substitutional N on the O site near the a-SiO2/a-InGaZnO4 interface, model 2, 6.4 angstroms inside the InGaZnO4 (amorphous) from interface 1 by hybrid DFT (HSE06) (remark: one site in one model; the glass itself may hold the carrier; includes a wider rearrangement of the stack; an unsure charge correction; this method missed its lab check) -> +5/+4 trap level above the valence band edge of amorphous InGaZnO4 0.92 eV
Sn on Ga's site with added H near the interface of amorphous HfO2 on amorphous InGaZnO4, 1.2 Å into the amorphous InGaZnO4 from interface 1 by HISS (remark: one site in one model; one charge is only metastable; the glass itself may hold the carrier; includes a wider rearrangement of the stack; an unsure charge correction; the same calculation in HSE06 missed its lab check) -> +2/0 trap level above the valence band edge of amorphous InGaZnO4 3.88 eV